1. amorphous InGaZnO4 (cooled at 270 K/ps), Zn atom (neighbours O at 1.93, 1.94, 1.98 and 2.02 Å; nearest metal In at 2.93 Å; 3.76 Å from the defect) at an O vacancy (charge +2; the missing O was bonded to 2 In and 2 Zn; nearest metals Zn at 1.6 Å, Zn at 1.9 Å, In at 2.5 Å, In at 2.6 Å and Ga at 3.0 Å): LAK ΔSCF on r²SCAN geometries (remark: not checked against measurements; a learned potential made the glass; includes a lasting rearrangement of the glass; without the cell's charged background, about 0.2 eV higher per unit of positive charge) Zn 2p core-level binding energy shift relative to the Zn average in the defect-free film -0.37 eV